{"compound": "Ni6SiS2", "space_group": "I4mm", "system": "Ga incorporated on the Si sublattice, 1 out of 4", "method": "PET-OMat-S (machine-learned potential)", "substitution energy [eV]": 0.47}